DFT results

orthorhombic La3AlTe6 in Cmc2_1, no. 36
functional: HSE06
computed minimum direct band gap: 1.92 eV
computed E_g (with SOC): 1.63 eV

hexagonal SrZnOS in P6_3mc, no. 186
functional: HSE06
computed minimum direct band gap: 3.88 eV
computed E_g (with SOC): 3.85 eV

orthorhombic NaLiSn2N2 in Pmn2_1, no. 31
functional: HSE06
computed minimum direct band gap: 2.32 eV

BaTi2O5 in C2
functional: PBEsol
computed minimum direct band gap: 2.59 eV